* Ca2Ru4Ge2AsP (Amm2): PBEsol DOS within ~0.4 eV of E_F 0.469 states/eV per atom, isotropic shear modulus μ (Hill approximation) 67.17 GPa, modulus of elasticity (Hill average) 170.4 GPa, max. Γ phonon freq. (computed cell) 385.0 1/cm, excess enthalpy over a mechanical mixture of I4mm CaRu2GeAs and I4mm CaRu2GeP 0.573 meV per atom, Poisson's ratio (Voigt–Reuss–Hill average) 0.269
* ordered Mg0.5Zn0.5 (Cmmm): r²SCAN DOS within ~0.4 eV of E_F 0.285 states/eV per atom, direction-averaged ω_p 7.754 eV, orientationally averaged ρλ figure of merit 9.752 10⁻¹⁶ Ω m²
* Zn2CdGe3As6 (C2): r2SCAN+SOC DOS within ~0.4 eV of E_F 0.093 states/eV per atom
* IrAuSn4 (P4/mmm): HISS DOS within ~0.4 eV of E_F 0.321 states/eV per atom